## ZrWC (P3m1), Hf substituting for Zr, 1 in 9
DFT-PBE results
energy of substitution: -0.18 eV

## GeBi2Te4, 2D sheet
DFT-PBEsol results
remark: doubtful
conduction band minimum below the vacuum level: 4.24 eV

## orthorhombic Te6O11Br2 (Cmcm, #63), neutral oxygen vacancy (site 1 of 4), 38-atom host supercell, chemical potentials taken from the elemental phases
PBE+D4 results
remark: doubtful: it includes the strain energy of another functional's geometry
E_f: 2.73 eV

## (11-20) hexagonal Cs6O2ICl surface (P-6m2, #187), 16.2 Å slab
SCAN results
remark: doubtful: it includes the strain energy of another functional's geometry
surface energy: 0.09 J m⁻²

## HfSnO4, (010)-cut slab, thickness ≈ 7 Å, indexed as {100} in the underlying tetragonal cell, S substituted for the outermost O
DFT-PBEsol results
average nearest-neighbor distance: 2.112 Å
thickness between the outermost atoms: 8.164 Å
nearest-neighbor distance between a substituted site and the rest of the film: 2.357 Å

## trigonal Ti2HfCN2 (P-3m1, #164)
DFT-PBEsol results
unit cell dimension a: 3.089 Å
c-axis lattice parameter: 7.461 Å

## monoclinic InGaSb2 (Cm, #8)
DFT-PBEsol results
density of states within about 0.2 eV of the Fermi energy: 0.381 states/eV per atom

## TiMn2Sn (Ama2), (100) surface, 8.8 Å film
PW91 results
remark: doubtful
WF: 3.95 eV

## α-stannous oxide (P4/nmm, #129), 2D sheet, N = 4 layers
rev-vdW-DF2 results
ionisation energy: 4.45 eV
observed: SnO (P4/nmm): ionisation energy 4.65 eV (film, p-type, measured in air, photoelectron spectroscopy in air)

## (010) orthorhombic aluminium niobate surface (Cmmm, #65), 9.7 Å slab
HSE06@PBE results
calculated lowest direct bandgap: 3.494 eV

## wurtzite AlN (P63mc), (10-10) surface, 8.1 Å film
DFT (LDA) results
conduction band minimum below the vacuum level: 3.07 eV
observed: AlN (wurtzite, P63mc): electron affinity 1.9 eV (298 K)

## rhombohedral Al4Ga3P5As2 (R3m, #160), lead substituting for aluminum (site 4 of 4), x_Pb = 25%
DFT-PBEsol results
remark: doubtful
cell spin magnetic moment: 0.498 Bohr magnetons
maximum spin magnetic moment on a single atom: 0.086 Bohr magnetons